Simulation summary

| Compound | Symmetry | Functional | Result |
|---|---|---|---|
| Sm₃Ga | Pm3̄m, No. 221 | r²SCAN | minimum Sm–Ga interatomic distance 3.38 angstrom; distance between nearest samarium atoms 3.38 angstrom |
| ordered Rb₀.₂₅K₀.₇₅I | P2/c, No. 13 | r2SCAN+rVV10 | minimum K–I interatomic distance 3.47 angstrom; minimum Rb–I interatomic distance 3.60 angstrom |
| IrAl₆Ge₂ | P6̄2m, No. 189 | r²SCAN | minimum Ir–Al interatomic distance 2.54 angstrom; minimum Al–Ge interatomic distance 2.56 angstrom |
| Sr5La | Amm2 | r²SCAN | distance between nearest strontium atoms 4.06 angstrom; minimum Sr–La interatomic distance 4.15 angstrom |
| NiH₂P₂O₆·6H₂O | P2₁/c, No. 14 | r2SCAN+U+rVV10 | minimum H–O interatomic distance 0.97 angstrom; minimum P–O interatomic distance 1.51 angstrom; minimum Ni–O interatomic distance 2.03 angstrom |
| K₃Mn(CO₃)(PO₄) | P2₁/m, No. 11 | r2SCAN+U | minimum C–O interatomic distance 1.28 angstrom; minimum P–O interatomic distance 1.54 angstrom; minimum Mn–O interatomic distance 2.08 angstrom; minimum K–O interatomic distance 2.68 angstrom |
| monoclinic cupric fluoride | - | r²SCAN | minimum Cu–F interatomic distance 1.90 angstrom |
| Ba₄SrTa₃O₁₂ | Im3̄m, No. 229 | r²SCAN | minimum Ta–O interatomic distance 1.91 angstrom; minimum Sr–O interatomic distance 2.31 angstrom; minimum Ba–O interatomic distance 2.98 angstrom |
| NaZnInF₄ | P2₁/m, No. 11 | r²SCAN | minimum Zn–F interatomic distance 1.90 angstrom; minimum In–F interatomic distance 2.02 angstrom; minimum Na–F interatomic distance 2.22 angstrom |
| BaY₂ZnS₅ | I4/mcm, No. 140 | r²SCAN | minimum Zn–S interatomic distance 2.28 angstrom; minimum Y–S interatomic distance 2.72 angstrom; minimum Ba–S interatomic distance 3.35 angstrom |
| NaAg₃Cl₄ | I4̄2m, No. 121 | r2SCAN+rVV10 | minimum Ag–Cl interatomic distance 2.59 angstrom; minimum Na–Cl interatomic distance 2.69 angstrom |
| SrCaYBiO₆ | P222, No. 16 | r²SCAN | minimum Bi–O interatomic distance 2.08 angstrom; minimum Y–O interatomic distance 2.21 angstrom; minimum Ca–O interatomic distance 2.33 angstrom; minimum Sr–O interatomic distance 2.49 angstrom |
| K₃As₂Br₆Cl₃ | P3̄m1, No. 164 | r2SCAN+rVV10 | minimum As–Br interatomic distance 2.48 angstrom; minimum As–Cl interatomic distance 2.68 angstrom; minimum K–Cl interatomic distance 3.37 angstrom |
| LiAu₃Sn₄ | P6₃mc, No. 186 | r²SCAN | minimum Au–Sn interatomic distance 2.71 angstrom; minimum Li–Au interatomic distance 2.73 angstrom |
| NiCu₅ | Cm, No. 8 | r²SCAN | minimum Ni–Cu interatomic distance 2.49 angstrom; distance between nearest copper atoms 2.50 angstrom |
| YScP₂ | P4/mmm, No. 123 | r²SCAN | minimum Sc–P interatomic distance 2.76 angstrom; minimum Y–P interatomic distance 2.76 angstrom |